Simulation summary

## Cd3Zr [Pm-3m, #221]
r2SCAN+SOC results
density of states within about 0.2 eV of the Fermi level: 0.776 states/eV per atom

## Ti3GeO [Cmcm, #63]
SevenNet-l3i5 (machine-learned potential) results
shear modulus (Hill average): 66.36 GPa
Young's modulus (Hill average): 176.0 GPa
Poisson's ratio (Hill average): 0.326
longitudinal speed of sound in a polycrystal: 6.663 km/s
transverse speed of sound in a polycrystal: 3.384 km/s
elastic Debye temperature: 476.5 K